NiB in C2/c, no. 15, boron-site chlorine, 1 in 16 by r²SCAN => substitution energy 4.80 eV
Sn₂La₅Ge in Pbam, no. 55, (010) slab, 6.3 Å film by mBEEF => density of states within about 0.2 eV of the Fermi level 1.155 states/eV per atom
TaTi2C2Si in P-3m1, neutral Ti-on-Si antisite, 48-atom cell, from the pure elements by PET-OMat-S (machine-learned potential) => formation energy 1.22 eV
TcSr₂O₄ in I4/mmm, no. 139 by r²SCAN => volume 13.7 Å³/atom
Sb₆STe₈ in Cm, no. 8, sheet, 2 layers by HSE06+D3 => mean distance to the nearest neighbour 2.911 Å, height between the outermost atoms 17.70 Å, mean spacing of the layers 10.31 Å
AgAlSe2 in Pna21 by PBEsol => formation energy -0.57 eV/atom
Mo3Al4 in I4/mmm by PBEsol => density of states within about 0.4 eV of the Fermi level 0.684 states/eV per atom
Al₂Ca₃P₄ in C2/c, no. 15, aluminum-site lead, 1 in 8 by N12 (remark: doubtful: it includes the strain energy of another functional's geometry) => substitution energy 3.00 eV
CsCl-type KF, (110) slab, 13.5 Å film by WC => surface energy 0.36 J/m2
Ir₅Sc₆Mg in C2/m, no. 12, iridium-site manganese (site 1 of 3), 1 in 10 by r2SCAN+rVV10 => density of states within about 0.4 eV of the Fermi level 0.497 states/eV per atom
SnZnAsSb in I2₁2₁2₁, no. 24 by HSE06 (remark: doubtful: it includes the strain energy of another functional's geometry) => formation energy -0.17 eV/atom
AlAu in P6₃/mcm, no. 193, (0001) slab, 7.1 Å film by r²SCAN => work function 4.65 eV
Ru2Co in P-6m2 by PBEsol => net magnetic moment 0.34 μB/atom
Ga₃Sr₂ in Fdd2, no. 43, (100) slab, 13.0 Å film by HSE06 => density of states within about 0.2 eV of the Fermi level 0.498 states/eV per atom
Cu₇Rh in Fm3̄m, no. 225 by LAK => density of states within about 0.4 eV of the Fermi level 0.443 states/eV per atom
Ta₁₀Ge₇ in P3̄1m, no. 162 by HISS => density of states within about 0.4 eV of the Fermi level 0.354 states/eV per atom
ZnAgHf, (10-10) film, about 13 Å thick (on the ordered crystal's own axes), with Cd for the outermost Ag by optB88-vdW => computed band gap 0.00 eV
BaB6 in Pm-3m, neutral B interstitial, 28-atom cell, B-rich by optB88-vdW (remark: doubtful: it includes the strain energy of another functional's geometry) => formation energy 4.08 eV
Ruddlesden-Popper TiSr₂O₄, titanium-site ruthenium, 1 in 5 by PBEsol+U => net spin moment of the cell 2 μB, largest spin moment on one atom 1.298 μB
Hg2MgBe2Se3Te2 in Cm by r²SCAN => volume 25.7 Å³/atom
Ba3SrV2O8 in Amm2 by r²SCAN => density of states within about 0.4 eV of the Fermi level 0.272 states/eV per atom, spin polarisation near the Fermi level 97.65 %, largest spin moment on one atom 1.081 μB, energy of mixing from Sr2VO4 and Ba2VO4 in the I4/mmm structure 16.69 meV/atom
Al₄Pt₂Mn in R3̄m, no. 166, (101̄1) slab, 10.8 Å film by PBEsol => net magnetic moment 0.29 μB/atom
Pd₆LuNaO₈ in Pm3̄, no. 200, neutral oxygen self-interstitial, 32-atom cell, from the pure elements by MACE-MPA-0 (machine-learned potential) => formation energy 2.03 eV
Zr₄Hf₄Sc₃ in Immm, no. 71 by PET-OMat-S (machine-learned potential) => volume 23.1 Å³/atom
Zr₃HfCN₃ in P4mm, no. 99, zirconium-site tungsten (next to 6 N), 1 in 12 by r²SCAN => density of states within about 0.4 eV of the Fermi level 0.288 states/eV per atom
Y₆S₃Te₅Se in Cm, no. 8 by GW (G0W0@r2SCAN) => computed band gap 2.25 eV
GaNiO₃ in R3̄, no. 148, (110) slab, 8.0 Å film by HSE06 (remark: doubtful: it includes the strain energy of another functional's geometry) => surface energy 1.14 J/m2
K2NiF4-type ZrBa₂O₄, barium-site cerium, 1 in 10 by HSE06 (remark: doubtful: the moment doesn't fit the electron count, so bands are partly filled on this k-mesh) => computed widest gap near the Fermi level 2.473 eV, computed gap between filled and empty levels 0.000 eV, net spin moment of the cell 1.25 μB, largest spin moment on one atom 0.985 μB
Ga₂TaSr₃O₉ in P3̄m1, no. 164, gallium-site germanium, 1 in 4 by r2SCAN+SOC => substitution energy -1.45 eV
Ga2STe2 in Imm2, (100) surface, 10.3 Å film by PBEsol => ionization energy 5.33 eV
Ba3Hg10In in C2/m, Sn substituting for Hg (10-fold site), 1 in 20 by BEEF-vdW (remark: doubtful: it includes the strain energy of another functional's geometry) => substitution energy -0.13 eV
TaSr₂RbO₅ in Immm, no. 71 by r2SCAN+D3(BJ)-ATM => computed band gap 3.93 eV